First-principles data

DD-PBE0 predicts that interstitial H in amorphous In-Zn oxide (In:Zn = 1:2) (156-atom sample no. 7) (remark: a learned potential made the glass; the activation energy is too high, to judge by measurements; corrected for the glass's own relaxation) has an Em (long-range, from the deepest site), q = +1 of 1.00 eV.
HSE06 (relaxed in HSE06) predicts that H at an interstitial site in amorphous Sn-Zn oxide (Sn:Zn = 1:2 at. ratio) (154-atom cell, configuration 6) (remark: a learned potential made the glass; the activation energy is too high, to judge by measurements on In-Ga-Zn oxides; the highest saddle's energy is only estimated) has an Em (long-range, from the deepest site), q = +1 of 1.31 eV.